crystal & space group & system & method & highest long-lived on-site d-electron moment in the paramagnetic (PM) phase [μ_B] & largest instantaneous d-electron local moment [μ_B] \\
\hline
TiNb2Ga4 & I4/mmm & neutral Ti vacancy, 28-atom cell & PBEsol+DMFT & 0.255 & 1.739 \\
rhombohedral chromium(III) chloride & #148 & two-dimensional crystal, 2L & PBEsol+DMFT & 3.046 & 3.211 \\